First-principles data

According to HSE06, B$_{\mathrm{i}}$ in monoclinic HfO$_{2}$ [P2$_{1}$/c] (charge 0, spin 1/2, about C1 symmetry, nucleus: Hf with 7 O at 2.06 to 2.36 Å and 1 B at 2.39 Å, 2.39 Å from the atom with the most spin) (remark: hardly checked against measurements for such a metal; this charge is never the stable one; the orbital term is left out, and may be large; the isotropic part lacks core polarization) has a principal ¹⁷⁷Hf hyperfine value (smallest in size) of -23.5 MHz, a principal ¹⁷⁷Hf hyperfine value (middle in size) of -24.1 MHz and a principal ¹⁷⁷Hf hyperfine value (largest in size) of -26.3 MHz.